Task: estimate the DFT-r2SCAN result for zirconium nitride (space group Fm-3m, No. 225) (in shear on (001) along [110], other stresses relaxed).
Answer: Zr-N bond length (most elongated bond of this type) under a shear strain of 17.5% 2.346 Å, Zr-N bond length (most elongated bond of this type) under a shear strain of 21% 2.374 Å, Zr-N bond length (most elongated bond of this type) under a shear strain of 24.5% 2.410 Å, Zr-N bond length (most elongated bond of this type) under a shear strain of 28% 2.454 Å, Zr-N bond length (most elongated bond of this type) under a shear strain of 31.5% 2.508 Å and Zr-N bond length (most elongated bond of this type) under a shear strain of 35% 2.575 Å